DFT results

Ni2Co3Fe5 in #12 by MACE-MPA-0 (machine-learned potential) -> volume per atom 12 Å^3/atom
Zr3O2(10-11) surface in #167, thickness t = 9.2 Å by DFT-PBEsol -> surface energy σ 1.9 J/m²
CoMnBaP2(1 0 0) surface in #119, thickness t = 7.6 Å by r2SCAN+rVV10 (remark: doubtful) -> workfunction 3.5 eV
La2GeS5 in Pbam, neutral Ge vacancy, 32-atom cell by DFT-PBEsol (remark: doubtful) -> total magnetization of the cell 0.222 μ_B, highest spin magnetic moment among all atomic sites 0.051 μ_B
CuRa2PoO6 in #225, point defect Br_Po, substituted fraction x = 1/4 by DFT-PBEsol -> D(E) averaged from about 0.4 eV below to about 0.4 eV above EF 0.362 states/eV per atom
Li2IrBr6 in R-3 by r2SCAN+D3(BJ) -> calculated band gap 0.0 eV
Tl2CaO4 in #63 by mBEEF -> calculated largest energy gap near the Fermi level 0.374 eV, calculated energy gap between occupied and unoccupied states 0.374 eV
Fe2CoNi5 in Pbam, neutral Ni vacancy (site 3 of 3), 32-atom cell, from the pure elements by DFT-PBEsol -> energy of formation 2.0 eV